Calculated properties

At the r2SCAN+rVV10 level, Si(110) with a full top-site H termination (one H per top Si atom) after adsorbing 1.6 HCl per nm² (simulation cell with a 1.25 nm² cross-section parallel to the surface) (remark: a rebuilt layer, which a real surface needn't reach) shows a total number of ruptured back bonds in the cell of 3.
At the r2SCAN+rVV10 level, a reorganized amorphous Si3N4 surface with NH2 and NH terminations after displacement of 0.9 NH2 nm⁻² by Cl (simulation cell with a 1.16 nm² cross-section parallel to the surface) (remark: one patch of a glass that a learned potential made) shows a total number of ruptured back bonds in the cell of 0.0.